formula; space group; system; method; remark; A_iso(¹³C) [MHz]; anisotropic ¹³C HFC A_aniso (A∥ = A_iso + 2A_aniso) [MHz]
4H-SiC; P63mc; B on C's site next to interstitial F, 4H polytype, charge +1, spin 1/2, on the quasi-cubic site of C, about Cs symmetry, nucleus: C with 4 Si at 1.87 to 1.92 Å, 3.15 Å from the atom with the most spin, mean of 2 alike; r2SCAN on HSE06 geometries; in a test radical the isotropic part was over 25% off the all-electron value; 5.97; 3.90